Calculated properties

Formula & Case & Theory & Remark & Result \\
\hline
In-Ga-O in the amorphous phase (In:Ga at. ratio 1:2) & O atom (bonded to 1 In and 2 Ga at 1.83 to 2.07 Å), defect-free, quenched sample 4 & LAK on r2SCAN geometries & such values missed their lab check; a learned potential made the glass & C_Q(¹⁷O) 5.16 MHz \\
In-Ga-O in the amorphous phase (In:Ga at. ratio 2:1) & O atom (bonded to 2 In and 1 Ga; 3.12 Å from the defect) at an O vacancy (charge 0; the missing O was bonded to 3 In and 1 Ga; nearest metals In at 2.0 Å, In at 2.1 Å, In at 2.1 Å, Ga at 2.3 Å and Ga at 4.0 Å) & r²SCAN & such values missed their lab check; a learned potential made the glass; it may ionize in a larger cell & C_Q(¹⁷O) 4.40 MHz; EFG asymmetry parameter η 0.09 \\
In-Ga-O in the amorphous phase (In:Ga at. ratio 1:5) & O atom (bonded to 3 Ga; 3.66 Å from the defect) at interstitial H (charge -1; as a hydroxyl; nearest metals Ga at 2.3 Å, Ga at 2.5 Å, Ga at 2.6 Å, Ga at 2.7 Å and Ga at 2.9 Å) & LAK on r2SCAN geometries & such values missed their lab check; a learned potential made the glass; metals trap two of the electrons, and in HSE06 such forms are almost never as stable as charge +1; includes a lasting rearrangement of the glass & C_Q(¹⁷O) 4.84 MHz \\
amorphous 3:2:1 indium-gallium-zinc oxide & O atom (bonded to 3 In and 1 Zn; 3.53 Å from the defect) at an O vacancy (charge +2; the missing O was bonded to 1 In, 1 Ga and 2 Zn; nearest metals Ga at 2.3 Å, Zn at 2.3 Å, Zn at 2.5 Å, In at 2.6 Å and Zn at 3.1 Å) & HSE06 on r2SCAN geometries & such values missed their lab check; a learned potential made the glass & C_Q(¹⁷O) -3.45 MHz \\